DFT results

With HISS, we obtain for a near-interface V_Ge at SiO₂/relaxed Si₀.₂₅Ge₀.₇₅(001) (6.1 Å from interface 2 on the Si₀.₂₅Ge₀.₇₅ side, at a site with 3 Ge and 1 Si nearest neighbours) (remark: one site in one model; a nearby site is lower; a lower state of another sort isn't counted; the same calculation in HSE06 missed its lab check) a (-1/-2) charge transition level above the VBM of Si₀.₂₅Ge₀.₇₅ of 0.82 eV.